Calculated properties

Calculations on BaSeSO6 in R3 (-0.8% biaxial strain in the (0001) plane) with r2SCAN+D3(BJ) yield a V/N of 21.7 A^3/atom. Calculations on AlTe in Fm-3m (on the lattice of GaTe) with PBEsol (remark: without LO-TO splitting) yield an ω_max(Γ) of 150 cm-1. Calculations on Zr3Bi2 in R-3m with OFR2 yield an electronic density of states near the Fermi level (within about 0.2 eV) of 0.789 states/eV per atom. Calculations on MoLa₆O₁₂ in R3̄ (at 2 GPa) with r2SCAN yield a lowest zone-center optical phonon frequency (negative if imaginary) of 85.93 cm-1, a ⟨ε∞⟩ of 4.605, an orientationally averaged refractive index in the long-wavelength limit of 2.146 and a ne − no of -0.071. With r2SCAN, we obtain for CuAgSr₂S₄ in C2/m a B0 of 51 GPa. With HSE06, we obtain for InScN₂ in Pmmn (at 2 GPa) a theoretical band gap of 2.96 eV. With PBEsol+DMFT, we obtain for VTe₂ in P6̄m2 (+2% biaxial strain in the (0001) plane, other dimensions held) a largest lasting magnetic moment of any d shell in the paramagnetic regime of 0.850 μ_B, a largest equal-time local magnetic moment of any d shell of 2.025 μ_B and a quasi-particle mass in units of the bare band mass of 1.882. Calculations on CuBa₂ in Amm2 with PET-OMat-S (machine-learned potential) yield a V/N of 43.8 A^3/atom. With HSE06, we obtain for RhCaN in P4₂/mmc an electronic density of states near the Fermi level (within about 0.2 eV) of 0.297 states/eV per atom, a Hill shear modulus of 55.98 GPa, an isotropic Young's modulus in the Voigt–Reuss–Hill (VRH) scheme of 143.7 GPa, an elastic stiffness coefficient c11 of 391.2 GPa, an elastic stiffness coefficient c12 of 56.28 GPa and an elastic stiffness coefficient c13 of 59.69 GPa. With SevenNet-l3i5 (machine-learned potential), we obtain for VSiW in I4mm (remark: without LO-TO splitting) an ω_max(Γ) of 304 cm-1. With MACE-MPA-0 (machine-learned potential), we obtain for SnAuNi₂ in Cmcm a Hill shear modulus of 35.57 GPa, an isotropic Young's modulus in the Voigt–Reuss–Hill (VRH) scheme of 98.62 GPa, a polycrystalline Poisson's ratio ν (Hill average) of 0.386, a polycrystalline longitudinal sound velocity of 3.980 km s⁻¹, an aggregate shear-wave velocity VS of 1.713 km s⁻¹ and an elastic-constant Debye temperature TD of 234.6 K. Calculations on Ga₂AgSc₃ in P4/mmm with PBEsol yield a lowest zone-center optical phonon frequency (negative if imaginary) of 86.25 cm-1.